crystal & theory & barrier of O + H [eV] & barrier of OH + H [eV] \\
\hline
Ir-terminated Ir/Pd bilayer on Au(111) with an imposed strain of −2% at T = 50 °C and P = 100 Pa & RPBE & 1.38 & 0.88 \\